Simulation summary

[r2SCAN meta-GGA] monoclinic ZnCdP4 (zinc cadmium phosphide) [#7]: shortest Zn nearest-neighbour distance = 2.381 Å, longest center-to-vertex distance in the Zn coordination polyhedron = 2.443 Å
[WC] orthorhombic KCuS (potassium copper sulfide) [#63]: ΔHf = -0.77 eV/atom
[r²SCAN+D4] orthorhombic Ga2AlBP4 [#38], -4.5% axial strain along [010] at fixed cross-section: softest optical mode frequency at q = 0 (negative if unstable) = 81.42 cm-1
[rVV10] orthorhombic Zn3Se2Te [#44]: calculated band-gap energy = 0.83 eV